The reaction O-Zr(NMe2)3* → O-Zr(NMe2)(NMeCH2)* + HNMe2 (hydrogen transfer between ligands; following O-H* + Zr(NMe2)4 → O-Zr(NMe2)3* + HNMe2; the grafted Zr is bonded to two O of the surface) on hydroxylated m-ZrO2(-111) with 4.5 bridging OH groups per nm² (1.33 nm² cell) was studied in r2SCAN+rVV10, where its r(Zr-C), bond formed, in the product geometry equals 2.26 angstrom.